Compound & Space group & System & Functional & Strain-induced change in total energy [meV atom⁻¹] & Uniaxial normal stress (compression negative) [GPa] \\
\hline
BaMg$_5$P$_4$ & P-3m1 & +2.25% [1-100] uniaxial strain & DFT-PBEsol & 2.348 & 1.534 \\